r2SCAN gives a (011)-oriented Pd3NiSi4 surface (#11) (no spin) a work function of 4.75 eV.

r2SCAN gives the (012) surface of Ca2TiVN4 (P21/m) a work function of 2.49 eV.

r2SCAN gives the (10-12) surface of GaTi4N3 (P63/mmc) a work function of 3.33 eV.

r2SCAN predicts that a (150)-oriented β-molybdenum monoboride surface has a work function of 4.64 eV.

r2SCAN predicts that a (10-10)-oriented Nb2AlScN4 surface (#164) has a work function of 3.24 eV.

r2SCAN gives a (111)-oriented surface of Ru2P (diruthenium phosphide) (#225) a work function of 4.69 eV.

PBEsol gives a (201)-oriented CrMo2B2 surface (#127) (no spin) a work function of 4.87 eV.

r2SCAN predicts that the (210) surface of LuCoC (P4/mmm) has a work function of 3.12 eV.

r²SCAN+rVV10 gives a (110)-oriented OsFe2MnTaGe surface (#36) a work function of 4.66 eV.

PBEsol gives the (013) surface of Co2Rh (Pnma) a work function of 5.01 eV.

r2SCAN predicts that a (10-10)-oriented CoFe2Sb3 surface (#194) has a work function of 4.66 eV.

r2SCAN predicts that a (010)-oriented Ir4As3 surface (#62) has a work function of 5.11 eV.

r2SCAN predicts that a (10-10)-oriented Mn6Si2B surface (#189) has a work function of 4.14 eV.

r²SCAN+rVV10 predicts that a (110)-oriented LaSbS surface (#11) has a work function of 3.90 eV.

r2SCAN predicts that a (121)-oriented surface of SrRuO3 (SRO) (#62) has a work function of 4.39 eV. Experimentally, SrRuO3 (perovskite, Pnma) has a work function of 5.2 eV.

r2SCAN predicts that a (001)-oriented CrBaS2 surface (#129) has a work function of 3.06 eV.

r2SCAN predicts that the (100) surface of Hf20Zr6CoC27 (Fm-3m) (no spin) has a work function of 4.17 eV.

r2SCAN predicts that a (11-22)-oriented Ni2Th surface (#191) (no spin) has a work function of 3.33 eV.

r2SCAN predicts that a (112)-oriented Co8Th3La surface (#115) has a work function of 3.50 eV.

r2SCAN gives a (310)-oriented ZnPa2Si2 surface (#127) a work function of 3.69 eV.

r2SCAN predicts that the (10-13) surface of MnFeCo (P-3m1) has a work function of 4.39 eV.

r²SCAN+rVV10 gives the (103) surface of FeBi3 (Pnma) a work function of 3.96 eV.

PBEsol predicts that a (411)-oriented HgAu3V10Nb2 surface (#47) has a work function of 4.29 eV.

r2SCAN predicts that the (103) surface of MnNi2 (I4/mmm) has a work function of 4.86 eV.

r2SCAN predicts that a (11-22)-oriented Co2Fe3Y surface (#191) has a work function of 3.78 eV.

r2SCAN predicts that a (0001)-oriented AlFe3C surface (#166) has a work function of 5.04 eV.

r2SCAN gives a (21-30)-oriented D019 GaFe3 surface (#194) a work function of 4.32 eV.

r2SCAN gives a (110)-oriented CoNdSi surface (#109) a work function of 3.58 eV.

r2SCAN predicts that a (112)-oriented PtNi4Co3 surface (#47) has a work function of 4.97 eV.

r2SCAN predicts that a (10-11)-oriented Pd3CoAs2 surface (#189) (no spin) has a work function of 4.81 eV.

r2SCAN predicts that the (111) surface of Ni3CuAl4 (P4/mmm) (no spin) has a work function of 4.70 eV.

r2SCAN gives the (01-11) surface of Ba3Sn4Ge2 (P-3m1) a work function of 3.84 eV.